Simulation summary

pristine Pt(111), one impact of a neutral 4 eV Xe atom, incident at 45° from the normal, on a line that passes 0.97 Å from Pt at the top and 1.34 Å from Pt at the top, slab at 0 K, depths below the host's highest atom, negative above it by r²SCAN molecular dynamics (remark: one trajectory, not a mean) -> kinetic energy of the projectile (at 1.3 fs) 4.06 eV, kinetic energy of the projectile (at 27.2 fs) 4.10 eV, kinetic energy of the projectile (at 53.6 fs) 4.13 eV, kinetic energy of the projectile (at 80.1 fs) 4.05 eV, kinetic energy of the projectile (at 107.2 fs) 3.53 eV, kinetic energy of the projectile (at 136.8 fs) 2.57 eV
cleavage of the Si–Ge bond by aqueous OH⁻ in the SiH(GeH₃)F-GeH₃ cluster model of SiGe, 3 further explicit waters, etchant at 1 mol/L, associative path by PBE0-D3(BJ)/SMD//B3LYP-D4 (remark: this method missed its lab check; rough, as its top isn't a saddle; ωB97M-V's barriers for Ge and SiGe are far above those from measured etch rates) -> Gibbs energy barrier at 25 °C (largest rise from the reactants or any minimum reached first) 41.1 kJ/mol, log10 of the Eyring rate per bond in s⁻¹ (25 °C, 1 mol/L of etchant) 5.6
zinc-blende GaAs (F-43m), Mo on Ga's site, charge +1, 2 unpaired electrons, no free-carrier scattering, 1e20 defects/cm³ by HSE06 (partly with r²SCAN force constants) + T-matrix and Boltzmann transport (remark: the same calculation in r2SCAN missed its lab check on dopants that give free carriers; leaves out scattering by the defect's spin or reorientation; from a small supercell, whose images affect the defect strongly) -> lattice thermal conductivity at 300 K (with only the defect's mass change) 43.1 W/(m K)
amorphous GaZnO_x (Ga/Zn = 1/1), O atom (bonded to 1 Ga and 3 Zn; 3.18 Å from the defect) at interstitial H (charge -1; as H on metal; nearest metals Zn at 1.6 Å, Ga at 2.2 Å, Ga at 2.4 Å, Ga at 2.9 Å and Ga at 3.0 Å) by HSE06 on r²SCAN geometries (remark: such values missed their lab check; a learned potential made the glass; usually not the lowest form at this charge) -> quadrupole coupling C_Q of ¹⁷O 2.27 MHz